- low-density a-InGaZnO₄ (ρ = 5.24 g/cm³), O atom (neighbours Ga at 1.78 Å (which has 4 O), Zn at 1.97 Å (4 O), Zn at 1.97 Å (3 O); 2.96 Å from the defect) at an O vacancy holding two H (charge 0; as two H on metals; the missing O was bonded to 2 Ga and 1 Zn; nearest metals Zn at 1.7 Å, Ga at 2.0 Å, Ga at 2.7 Å, Zn at 2.8 Å and Zn at 3.5 Å): DFT-r2SCAN (remark: not checked against measurements; a learned potential made the glass; includes a lasting rearrangement of the glass; with the core hole its sign may differ) O 1s BE shift (initial state only) vs. mean O BE of the defect-free film 0.21 eV, O 1s binding energy shift in the initial-state approximation, relative to the same atom without the defect 0.46 eV